formula  space group  functional  result
Al2As3In  No. 156  PBE  Debye temperature from elastic constants 317.6 K
Al6AsP5  No. 156  PBE  formation energy per atom -0.60 eV atom⁻¹
ReS4Ti  No. 187  r2SCAN+D3(BJ)  formation energy per atom -0.95 eV atom⁻¹
Fe3Co2Pt  P4/mmm  PBEsol  density of states N(E) averaged over approximately E_F ± 0.4 eV 0.987 states/eV per atom; spin polarisation near the Fermi level -49.08 %; max. atomic spin moment m_s 2.738 Bohr magnetons